Task: estimate the HSEsol result for Cs₂SbCl₆ (I4₁/amd).
Answer: theoretical least direct gap 0.91 eV, density 3.48 g/cm³ and energy above competing phases -11 meV/atom

Task: estimate the r2SCAN linear response, mean field result for CaTcO₃ (Pm3̄m).
Answer: mean-field Néel temperature by linear response 1233 K

Q: What does PBE give for spinel ZnMn₂O₄?
A: The magnetic moment is 0.00 μB/atom.

Task: estimate the r²SCAN result for TiS (P-6m2).
Answer: magnetic moment 0.00 μB/atom

Q: What does r²SCAN give for TcSi (P213)?
A: The volume is 13.3 Å³/atom.

Q: What does PBE give for PrMn₂SiC (Cmcm)?
A: The density is 6.56 g/cm³, the energy above competing phases is -33 meV/atom and the states at Fermi level is 0.57 per eV per atom.

Q: What does HSE06 give for Si2O3F2 (I213)?
A: The theoretical band gap is 8.19 eV.

Task: estimate the HSE06 result for LiCo2O4 (I41/amd).
Answer: volume 8.9 Å³/atom

Task: estimate the r²SCAN result for Ag₅Pb₂O₆ (C2/m).
Answer: magnetic moment 0.08 μB/atom

Q: What does r²SCAN give for GdCoNi3B (P6/mmm)?
A: The volume is 12.5 Å³/atom.

Q: What does r²SCAN give for PdPtSe₂ (P4₂/m)?
A: The formation energy is -0.39 eV/atom.

Q: What does HSE06 give for BaSrSnO₄ (P4/nmm)?
A: The theoretical least direct gap is 4.85 eV, the density is 6.22 g/cm³ and the energy above competing phases is 7 meV/atom.